Computed values

compound	space group	functional	result
LuScRh2	Fm-3m, cubic	DFT-r2SCAN	ρ 10.07 g/cm^3; formation energy with respect to competing phases 15 meV/atom; atomization energy per atom 5.84 eV atom⁻¹; density of states at the Fermi level 0.30 per eV per atom
Sn2P2Se6 (tin selenohypodiphosphate)	R-3, rhombohedral	r²SCAN+rVV10	m_e* 0.37 m_0